indium(III) arsenide in F-43m, #216, in tension along [221], other stresses relaxed
functional: r²SCAN
remark: not checked against measurements
engineering tensile strain at the peak stress: 20 %

non-crystalline In-Ga oxide of metal composition In:Ga = 1:2, O atom (bonded to 2 In and 1 Ga; 3.36 Å from the defect) at an O vacancy (charge 0; the missing O was bonded to 3 In and 1 Ga; nearest metals In at 1.7 Å, Ga at 2.1 Å, In at 2.3 Å, In at 2.4 Å and Ga at 3.0 Å)
functional: r²SCAN
remark: such values missed their lab check; a learned potential made the glass
quadrupole coupling C_Q of ¹⁷O: 3.32 MHz
field-gradient asymmetry η: 0.08

Mg_5 on α-cristobalite SiO2(101) with 4.9 F/nm², lowest form found, unreacted with the surface
functional: GGA-PBEsol
remark: the same calculation in r2SCAN+rVV10 missed its lab check
binding energy per atom against isolated adatoms (positive if bound): 0.44 eV
energy to detach one atom as an isolated adatom: 0.49 eV
energy per atom relative to the bulk metal: 1.22 eV
binding energy per atom against free atoms (positive if bound): 0.49 eV
energy to split into adsorbed clusters of 3 and 2 atoms: 1.41 eV

gaseous AlMeI2, name: diiodo(methyl)aluminium
functional: G0W0@ωB97X-D3(BJ)//ωB97X-D3(BJ)
binding energy of occupied level 1 (counted from the highest, with levels of like energy grouped): 9.8 eV

rhombohedral barium titanium oxide in R3m, #160, Mo(Ti)
functional: DD-RSH-CAM
distance from the Mo atom to its nearest neighbour, O (charge +2): 1.82 Å
displacement of the Mo atom from the lattice site (charge +2): 0.16 Å
distance from the Mo atom to its nearest neighbour, O (charge +1): 1.84 Å
displacement of the Mo atom from the lattice site (charge +1): 0.15 Å
distance from the Mo atom to its nearest neighbour, O (charge 0): 1.95 Å
displacement of the Mo atom from the lattice site (charge 0): 0.14 Å

gas-phase dissociation MnCp(CO)(SMe2) → MnCp(CO) + Me2S
functional: ωB97M-V//ωB97X-D3(BJ)
remark: not checked against measurements
bond dissociation energy at 0 K: 0.66 eV

the reaction HCOOH* → HCO* + OH* on Ru(0001) precovered with 5.9 CO per nm², 1.02 nm² cell
functional: harmonic transition-state theory on optB88-vdW//rev-vdW-DF2
remark: the same calculation in rev-vdW-DF2 missed its lab check on clean surfaces' barriers; an adsorbed state may be short-lived
log10 of the backward rate constant in s⁻¹ (300 °C, per site at unit coverages): 5.4

O-site F dopant in a-InGaZnO4 (270 K/ps quench), mean over 3 sites with 2 In + 1 Ga around the replaced O
functional: HSE
remark: a learned potential made the glass; not checked against measurements; some of its traps are shallow in r2SCAN, and may ionise in a larger cell
transition level below conduction band (+1/-1): -0.57 eV

near-interface hydrogen interstitial in a-SiO2/ML-MoS2, 0.4 Å into the monolayer MoS2 from interface 2, bonded to 1 O at charge +1, bonded to 1 S at charge -1
functional: TASK
remark: one site in one model; a metastable level in HSE06; includes a wider rearrangement of the stack; the same calculation in HSE06 missed its lab check
transition level above valence band of monolayer MoS2 (+1/0): 1.69 eV

amorphous Ga-Zn oxide (Ga:Zn = 2:1), Zn atom (bonded to 4 O at 1.88 to 2.09 Å), defect-free, quenched sample 8
functional: HSE06 on r2SCAN geometries
remark: such values missed their lab check; a learned potential made the glass
quadrupole coupling C_Q of ⁶⁷Zn: 23.0 MHz

slab model of the orthorhombic Pca21 Hf0.5Zr0.5O2 (101) surface (free-standing, 4 cation layers), polar axis c, Hf and Zr in alternate planes, with 1 × (OH⁻ added on the positive face and H⁺ added on the negative face) per 37 Å² cell
functional: HSE06 on r2SCAN+rVV10 geometries
remark: not checked against measurements; the bare film is only metastable; sensitive to the arrangement of H
change in ionisation energy from the bare film (from the bulk band edge, mean of both faces): 0.08 eV

amorphous Ga2O3, O atom (bonded to 3 Ga; 3.65 Å from the defect) at an O vacancy (charge 0; the missing O was bonded to 3 Ga; nearest metals Ga at 1.7 Å, Ga at 1.7 Å, Ga at 2.1 Å, Ga at 3.1 Å and Ga at 3.2 Å)
functional: r²SCAN
remark: not checked against measurements; a learned potential made the glass; with the core hole its sign may differ
initial-state O 1s binding-energy shift (relative to its element's mean in the defect-free film): -0.47 eV
initial-state O 1s binding-energy shift (relative to the same atom without the defect): -0.07 eV

Al8SbAs7 in F-43m, Ba on Al's site, an ordered alloy, on the 16e site with 4 As neighbours at a mean 2.48 Å
functional: r2SCAN with HSE06 band edges
remark: such peaks were too low in GaN; this method missed its lab check on levels
emission peak if radiative (electron capture at charge 0): 0.60 eV

the reaction Si2H6* → 2 SiH3* on Si-terminated PtSi(011) (axes b < a < c) precovered with 5.1 F per nm², 1.58 nm² cell
functional: r2SCAN+rVV10//rev-vdW-DF2
remark: the same calculation in rev-vdW-DF2 missed its lab check on clean surfaces' barriers; it may split as it lands; only an estimate, as no saddle converged
activation barrier from the adsorbed reactant: 2.09 eV

am-HfO2 with a surface OH concentration of 6.7 per nm², Si atom (in CH3Cl2Si; bonded to C and 2 Cl, and to O of the surface) of reacted SiMeCl3 (split into CH3Cl2Si (on O) and Cl (on Hf)), coverage 0.84 per nm²
functional: r2SCAN+rVV10
remark: one small patch, and a learned potential made the glass; other products may be lower
bond length Si-C: 1.83 Å
shortest bond length Si-Cl: 2.07 Å
longest bond length Si-Cl: 2.08 Å
bond length Si-O (to the surface): 1.60 Å
height above the adsorbate-free surface's top heavy atom: 0.1 Å

fluorite calcium fluoride, (La(Ca)–V(Ca)) defect complex, in its lowest form at each charge
functional: HSEsol
remark: not checked against measurements
lowest principal value of the elastic dipole (positive if it expands the crystal) (charge -1, Fermi level at the valence band top): 10.6 eV
middle principal value of the elastic dipole (positive if it expands the crystal) (charge -1, Fermi level at the valence band top): 11.6 eV
highest principal value of the elastic dipole (positive if it expands the crystal) (charge -1, Fermi level at the valence band top): 12.7 eV

hydroxylated (-111) surface of monoclinic ZrO2 with 4.5 bridging OH groups per nm², C atom (bonded to 2 H and 2 C; one of 2 alike) of intact adsorbed Ru(EtCp)2, coverage 0.75 per nm²
functional: r2SCAN on r2SCAN+rVV10 geometries
Bader charge of C (ground state): 0.05 e
Bader charge of C (with the core hole, counting its charge): -1.10 e
adsorbate's gain of Bader electrons with the core hole (which overstates the charge transfer): 0.06

anatase titania in I41/amd, #141, (Al(Ti)–F(O)) defect complex, charge +1, spin 1/2, about C1 symmetry, nucleus: Al with 5 O at 1.84 to 1.94 Å and 1 F at 1.90 Å, part of the defect, 1.94 Å from the atom with the most spin
functional: r2SCAN on HSE06 geometries
remark: a lower, rearranged state exists; the isotropic part lacks core polarization
isotropic ²⁷Al hyperfine coupling a: -16.9 MHz
axial ²⁷Al hyperfine coupling b (A∥ = a + 2b): 0.96 MHz

gas-phase protolysis WH2Cp2 + CH3C(O)OH → WH(CH3C(O)O)Cp2 + H2
functional: ωB97M-V//ωB97X-D3(BJ)
remark: this method missed its lab check on activation energies
activation enthalpy at 298 K (from separated reactants, singlet path): 155.4 kJ/mol

rhombohedral LaAlO3 in R-3c, Hf on Al's site next to Mg on Al's site, charge 0
functional: r²SCAN
remark: such values missed their lab check, which had only other elements
initial-state La 3d binding-energy shift from the perfect crystal (mean over 3 atoms 4.6 Å from the defect's centre): -0.06 eV

amorphous InGaZnO_x (In/Ga/Zn molar ratio 1/3/6), Zn atom (bonded to 4 O; to 5 O without the defect; 2.76 Å from the defect) at an O vacancy (charge +2; the missing O was bonded to 1 Ga and 3 Zn; nearest metals Zn at 2.0 Å, Zn at 2.0 Å, Ga at 2.2 Å, Zn at 2.8 Å and Ga at 3.0 Å)
functional: LAK on r2SCAN geometries
remark: such values missed their lab check; a learned potential made the glass; includes a lasting rearrangement of the glass
quadrupole coupling C_Q of ⁶⁷Zn: 21.8 MHz

niobium diboride in P6/mmm, #191, Ni(i)
functional: r²SCAN
remark: not checked against measurements; the ideal crystal is unstable in this method; it pushes an atom of B off its site
solution energy (against bulk Ni): 4.54 eV

zinc-blende GaP in F-43m, vacancy of P, net spin 0 μB at charge +3 and 1 μB at charge +2
functional: HSE
remark: one charge is never the lowest (negative U); such values missed their lab check
emission width at 0 K (electron capture at charge +3): 0.15 eV

TaSi2 in P6222, dissolved Pd, rich limits set by the pure elements or spontaneous vacancies, ignoring other compounds
functional: r²SCAN
remark: this method missed its lab check
equilibrium activation energy of diffusion by Si vacancies, from its most stable site (Ta-rich): 2.11 eV
equilibrium activation energy of diffusion by Si vacancies, from its most stable site (Si-rich): 2.80 eV

wurtzite Zn0.67Mg0.33O with Ca on 16.7% of the cation sites, stress-free, one quasi-random Zn24Mg16Ca8O48 cell, uniform polarization reversal through the layered hexagonal structure
functional: r²SCAN
remark: the same calculation in r2SCAN+rVV10 missed its lab check; probably an upper bound; real films switch at far lower fields
intrinsic coercive field from the path's steepest slope (forward): 8.0 MV/cm
intrinsic coercive field from the path's steepest slope (backward): 8.7 MV/cm

magnesia, (Na(Mg)–V(O)) defect complex, charge 0, spin 1/2, about C4v symmetry, nucleus: O with 5 Mg at 2.02 to 2.11 Å and 1 Na at 2.21 Å, 4.8 Å from the atom with the most spin, mean of 4 alike
functional: HSE
isotropic ¹⁷O hyperfine coupling a: -8.77 MHz
axial ¹⁷O hyperfine coupling b (A∥ = a + 2b): -1.87 MHz
quadrupole coupling eQVzz/h of ¹⁷O: 1.16 MHz
field-gradient asymmetry η: 0.39
net spin on the atom (in its Voronoi cell): 0.011 electrons
net s spin on the atom (in its PAW sphere): 0.001 electrons

zinc-blende InP in F-43m, interstitial Pt, neutral
functional: HSE06 (partly with r2SCAN force constants) + T-matrix
remark: not checked against measurements; from a small supercell, whose images affect the defect strongly; rough, as an atom is too loosely held to be harmonic
lowest resonant phonon-scattering frequency (sharp or broad, from the scattering phase shifts): 0.67 THz

tungsten semicarbide in P-31m, #162, Y(W)
functional: RPBE on r2SCAN geometries
remark: not checked against measurements
solution energy (against bulk Y and bulk W): 0.24 eV

HfO2 (polar orthorhombic, No. 29) doped with Si and Ti on 6.25% and 6.25% of the cation sites respectively, stress-free, one quasi-random Hf28Si2Ti2O64 cell, uniform polarization reversal with oxygen crossing the cation planes, through Pbcm
functional: DFT-LDA
remark: the same calculation in r2SCAN+rVV10 missed its lab check; the polar phase is strongly distorted; real films switch at far lower fields
intrinsic coercive field from the path's steepest slope (forward): 25.4 MV/cm
intrinsic coercive field from the path's steepest slope (backward): 22.6 MV/cm

ordered ZnSe0.25S0.75 in P-43m, #215, Sn(S), an ordered alloy
functional: HSE
distance from the Sn atom to its nearest neighbour, Zn (charge 0): 2.59 Å
displacement of the Sn atom from the lattice site (charge 0): 0.01 Å
distance from the Sn atom to its nearest neighbour, Zn (charge -1): 2.50 Å
displacement of the Sn atom from the lattice site (charge -1): 0.03 Å
distance from the Sn atom to its nearest neighbour, Zn (charge -2): 2.45 Å
displacement of the Sn atom from the lattice site (charge -2): 0.02 Å

zinc(II) oxide, Pt(i) migration, path: the lowest for long-range travel within one plane, charge 0
functional: r²SCAN
remark: a rival form or path lies close; not checked against measurements
lowest principal value of the saddle's elastic dipole less the ground state's orientation average (positive if it expands the crystal): -3.1 eV
middle principal value of the saddle's elastic dipole less the ground state's orientation average (positive if it expands the crystal): -0.2 eV
highest principal value of the saddle's elastic dipole less the ground state's orientation average (positive if it expands the crystal): 3.1 eV

CH4 oxidative addition at Rh(Me-amd)(CO) forming RhH(Me-amd)(CH3)(CO) in the gas phase, Me-amd: N,N'-dimethylacetamidinate
functional: transition-state theory with Eckart tunneling on PBE0-D3(BJ)//ωB97X-D3(BJ)
remark: the same calculation in ωB97M-V missed its lab check on rates; overstated, as the saddle lies below the reactants; may be far slower at low pressure
log10 of the rate constant in cm³ molecule⁻¹ s⁻¹ (100 °C, high-pressure limit): -11.2
log10 of the rate constant in cm³ molecule⁻¹ s⁻¹ (200 °C, high-pressure limit): -11.6
log10 of the rate constant in cm³ molecule⁻¹ s⁻¹ (300 °C, high-pressure limit): -11.8
log10 of the rate constant in cm³ molecule⁻¹ s⁻¹ (400 °C, high-pressure limit): -11.9